Computed values

[r2SCAN-D4//ωB97X-D3(BJ)] the gas-phase dissociative ionization e⁻ + As(OMe)2 → As(OMe) + OCH3⁺ (rearranged) + 2 e⁻ (remark: not checked against measurements): thermochemical threshold Eth(0 K) = 10.31 eV
[r2SCAN-D4//ωB97X-D3(BJ)] gas-phase dissociative ionization e⁻ + ZnH(OSiMe3) → ZnH + OSiMe3⁺ (rearranged) + 2 e⁻ (remark: not checked against measurements): thermochemical threshold Eth(0 K) = 10.54 eV
[DD-PBE0 on HSE06 geometries] alpha-quartz SiO₂ (P3₂21), vacancy on the Si sublattice adjacent to a H interstitial (V_Si–Hᵢ), charge 0, spin 1/2, about C1 symmetry, nucleus: Si with 4 O at 1.60 to 1.62 Å, 3.6 Å from the atom with the most spin (remark: the isotropic part lacks core polarization): ²⁹Si a_iso = -0.17 MHz, b(²⁹Si) (A∥ = a + 2b) = -0.30 MHz
[BEEF-vdW on rev-vdW-DF2 geometries] bare Ru(0001), ordered monolayer of the phosphonic acid C2H7O3P (R-PO(OH)2 → RPO3H* + ½ H2, R = ethyl), 3.17 molecules per nm², 1 per cell (remark: this kind of calculation missed its lab check; such changes were mostly too negative): work function shift ΔΦ on coating = -2.13 eV
[HSE06//r2SCAN+rVV10] Ge(100)-(2×1), with one H on each dimer atom (remark: a thin slab's edges, which may be those of its other face): VBM energy with respect to the vacuum level = -5.08 eV, conduction band minimum relative to the vacuum level = -3.38 eV
[GGA-PBEsol] polar orthorhombic (Pca21) ZrO2 with Sc on 6.25% of the cation sites and compensating vacancies on 1.56% of the O sites, (001) film at -1% biaxial strain, one quasi-random Zr30Sc2O63 cell, single domain, axis 1 the long one and 3 along the polarization as counted from fluorite (remark: not checked against measurements): C11 = 385 GPa, C22 = 374 GPa, C33 = 382 GPa, C23 = 136 GPa, C13 = 125 GPa, C12 = 168 GPa
[HSE06 ΔSCF on r2SCAN+rVV10 geometries] amorphous Al2O3 with 7.2 OH per nm², F atom (in C2F3O2; bonded to C; one of 3 alike) of reacted CF3COOH (split into C2F3O2 (on Al) and H (on O)), coverage 0.90 per nm² (remark: not checked against measurements; one small patch, and a learned potential made the glass; the surface is metastable, as it has a lower form; other products may be lower): ΔBE(F 1s) vs. F bonded to C in CF₃COOH(g) = -1.04 eV
[r2SCAN+rVV10] OSG network (SiCOH) of composition Si₂₂C₂₂O₃₃H₆₆ with as many CH3 groups as silicon atoms, reaction Si-O + HF → Si-F + H-O of one molecule with one Si-O bond, at the TS geometry for scission of a representative 1.63 Å bond in a 133° Si–O–Si linkage, attacked Si attached to 3 O and 1 C, leaving-group O to 2 Si (remark: the glass is a bond-switching model): partial charge of the attacked silicon from Bader analysis = 3.14 e, leaving O Bader charge = -1.57 e, QTAIM charge of the molecule's F atom = -0.82 e, Bader effective charge of the H atom that undergoes transfer = 0.69 e
[RPBE] RuAl (Pm3̄m), substitutional Pt on the Ru site (Pt_Ru) (remark: not checked against measurements): defect formation energy relative to the lowest-energy Pt site at the Ru-rich limit where a native defect becomes spontaneous = 0.00 eV, defect formation energy relative to the lowest-energy Pt site at the Al-rich limit where a native defect becomes spontaneous = 0.00 eV, formation energy relative to the most stable Pt site, at the midpoint of the chemical potential range = 0.00 eV
[ωB97X-D3(BJ)] gaseous GaMe2(OSiMe3)⁺, doublet, cation of: dimethyl(trimethylsiloxo)gallium: Ga partial atomic charge (Hirshfeld) = 0.65 e, net charge on each methyl ligand from Hirshfeld population analysis = -0.08 e, Hirshfeld charge on the trimethylsiloxo ligand = 0.50 e, Ga Hirshfeld spin population = 0.00, Hirshfeld spin population per CH3 ligand = 0, Hirshfeld spin population on the trimethylsiloxo ligand = 0.99
[r2SCAN+rVV10] bare WC(0001), ending in W, etch step HF(g) → F (on 1 W) + H (on 3 W) (HF breaking its H-F bond), 0.88 nm² cell (remark: not checked against measurements): energy barrier from the adsorbed state = 0.09 eV, TS energy relative to separated reactants = -0.35 eV, backward reaction barrier = 1.61 eV
[transition-state theory on ωB97M-V//PBE0-D3(BJ)] gas-phase reaction Zn(NEt2)2 + H2O → Zn(NEt2)(OH) + HNEt2 (remark: not checked against measurements; the saddle lies below the separated products; the reactants first form a complex; the barrier from the reactants' complex may be much higher): base-10 logarithm of the per-molecule reaction rate in s⁻¹ at 200 °C and p(co-reactant) = 100 Pa = 4.5, base-10 logarithm of the per-molecule reaction rate in s⁻¹ at 300 °C and p(co-reactant) = 100 Pa = 4.2, base-10 logarithm of the per-molecule reaction rate in s⁻¹ at 400 °C and p(co-reactant) = 100 Pa = 4.0
[rev-vdW-DF2] clean (101) facet of anatase-phase TiO₂, ordered monolayer of the sulfonic acid C4H10O3S (R-SO3H → RSO3* + H*, R = butyl, H* on a surface anion), 2-molecule cell, 3.45 molecules/nm² (remark: this kind of calculation missed its lab check; such tilts were far too large): average tilt of the tails away from the perpendicular to the surface = 48.5 deg
[rev-vdW-DF2] adsorbed Cu2 cluster on the basal plane of monolayer 1T-HfS₂, lowest-energy isomer identified, without surface reaction (remark: the same calculation in r2SCAN+rVV10 missed its lab check): energy gain per atom on clustering of isolated adatoms (positive if clustering is favourable) = -0.31 eV, E_(N−1) + E1 − EN (adsorbed clusters and isolated adatom) = -0.62 eV, energy per atom relative to the bulk metal = 1.32 eV, binding energy per atom relative to free atoms (positive = bound) = 2.28 eV
[ωB97M-V/SMD//B3LYP-D4] aqueous oxidation of the Si-Si bond of Si(SiH3)2(OH)-SiH3 (a cluster model of silicon) by peracetic acid with HF, multi-step oxidation pathway, 3 extra explicit waters, 1 mol L⁻¹ pre-associated etchant (remark: this method missed its lab check): reactant-complex free energy at 25 °C, referenced to the free reactants = 20.7 kJ mol⁻¹, relative Gibbs energy of TS1 (Si-O bond forming and H transfer, 25 °C, separated reactants taken as zero) = 87.9 kJ mol⁻¹, ΔG of the adduct intermediate with respect to the separate reactants at 25 °C = 78.2 kJ mol⁻¹, Gibbs free energy of TS2 (Si–O bond formation, Si–Si and O–O bond cleavage) relative to the separated reactants at 25 °C = 87.5 kJ mol⁻¹, free energy of the product complex with respect to the isolated reactants at 25 °C = -505.4 kJ mol⁻¹
[transition-state theory on HSE06-D3(BJ)//r2SCAN+rVV10] amorphous HfO₂ with 6.7×10¹⁴ OH/cm², reaction O-H* + HfCp2Cl2 → O-Hf(C5H5)2Cl* + HCl (HfCp2Cl2 = dichlorobis(cyclopentadienyl)hafnium) at a full inhibitor layer of butanethiol (bound by BuSH + OH* → C4H9S* + H2O; 3.3 per nm²), 10 Pa gas pressure, 1.19 nm² cell (remark: not checked against measurements; from a constrained structure, not a true saddle; one patch of a glass that a learned potential made; the products lie above the transition state; the top may be a constrained point on the way into the layer; with estimated vibrations): decadic logarithm of the rate coefficient in s⁻¹ for reaction out of the adsorbed state at 250 °C = -3.4